Simulation summary

At the r²SCAN level, Al8 Cu3 Ir1 [C222, #21] shows a density of states within about 0.4 eV of the Fermi level of 0.345 states/eV per atom.
At the LAK level, Fe1 Ni9 Pt2 [P4/mmm, #123] (+3% biaxial strain in the (110) plane) shows a density of states within about 0.4 eV of the Fermi level of 0.734 states/eV per atom, a spin polarisation near the Fermi level of -64.22 % and a largest spin moment on one atom of 3.231 μB.